{"formula": "Sc2S2Se", "sg": "R-3m", "xc": "rVV10", "remark": "without LO-TO splitting", "highest optical phonon frequency at Γ [cm-1]": 336}
{"formula": "In2BP3", "sg": "I-4m2", "xc": "PET-OMAD-S (machine-learned potential)", "remark": "without LO-TO splitting", "highest optical phonon frequency at Γ [cm-1]": 596}
{"formula": "Al2Ga3YN6", "sg": "P-4m2", "xc": "GGA-PBEsol", "remark": "without LO-TO splitting", "highest optical phonon frequency at Γ [cm-1]": 750}
{"formula": "Al2In2NP3", "sg": "Pmm2", "case": "-3% uniaxial strain along [010]", "xc": "GGA-PBEsol", "remark": "without LO-TO splitting", "highest optical phonon frequency at Γ [cm-1]": 654}